Computed values

crystal	space group	system	method	remark	result
Ba-Mg-In compound Ba2MgIn3	Cm	at a pressure of 2 GPa	DFT (r2SCAN)	-	density of electronic states g(E) within roughly 0.2 eV on either side of the Fermi level 0.488 states/eV per atom
Mg-Rh compound MgRh5	P-62m	(0001) plane strained biaxially by +2%	DFT (r2SCAN)	-	atomic volume 14.4 Å3/atom
infinite-layer LaNiO2	-	(100) plane strained biaxially by -1%	SevenNet-0 (machine-learned potential)	without LO-TO splitting	highest phonon wavenumber at q = 0 (without LO–TO splitting) 454 cm⁻¹
Y3CuZn3Si2 (yttrium copper zinc silicide)	P-62m	-	PET-OMat-S (machine-learned potential)	-	K0 81 GPa
K2Na4BiAs (potassium sodium bismuth arsenide)	Pmm2	-	DFT (PBEsol)	-	K0 14 GPa
Ta2TiSi3C6	P3m1	-	MACE-MPA-0 (machine-learned potential)	-	lowest optical phonon frequency at Γ (imaginary shown as negative) 47.14 cm⁻¹
CsRbCdZrO4	I-4	-	DFT (r2SCAN)	-	volumetric mass density 4.742 g cm⁻³; average nearest-neighbor distance 2.247 Å; unit-cell parameter a 6.197 Å; unit-cell parameter c 8.864 Å; average distance from Rb to its 4 nearest neighbors 3.004 Å; average distance from Cs to its 4 nearest neighbors 2.939 Å
Pt-Cu-Zn compound Pt2CuZn	I4/mmm	-	DFT (PBEsol)	-	C13 193.2 GPa; C33 228.6 GPa; C44 101.1 GPa; ħω_p (directional average) 6.982 eV; in-plane Drude plasma frequency 6.770 eV; Drude ħω_p (c-axis component) 7.389 eV